Calculated properties

Q: What does r2SCAN meta-GGA give for a Ge-on-Ta substitution (Ge_Ta) in γ-Ba₄Ta₂O₉ (space group No. 176) (1 in 4)?
A: The energy of substitution is 7.29 eV.

Q: What does DFT (PBEsol) give for Zn substituting for Ag in Sc3AgIn2 (space group P-3m1) (1 in 6)?
A: The energy of substitution is -0.06 eV.

Task: estimate the r2SCAN meta-GGA result for an Al-on-In substitution (Al_In) in wurtzite InAs (1 in 18).
Answer: energy of substitution -0.40 eV

Q: What does SevenNet-l3i5 (machine-learned potential) give for Mn substituting for Co (site 1 of 2) in MgCo (space group Fd-3m) (1 in 12)?
A: The energy of substitution is 0.15 eV.

Q: What does DFT-LDA give for an Ir-on-Al substitution (Ir_Al) (site 2 of 3) in MoAl₅ (space group No. 182) (1 in 40) (remark: doubtful: it includes the strain energy of another functional's geometry)?
A: The energy of substitution is -0.19 eV.

Q: What does r2SCAN meta-GGA give for an Al-on-Ge substitution (Al_Ge) in L21 MnCo₂Ge (1 in 8)?
A: The energy of substitution is -0.49 eV.

Q: What does r2SCAN meta-GGA give for a Pt-on-Te substitution (Pt_Te) (4-fold site) in Ga₂Te₅ (space group No. 87) (1 in 20)?
A: The energy of substitution is -0.35 eV.

Q: What does HSE06 hybrid DFT give for a B-on-N substitution (B_N) (site 4 of 4) in ordered Ta₁.₇₅Nb₀.₂₅N (space group No. 156) (1 in 16)?
A: The energy of substitution is 0.35 eV.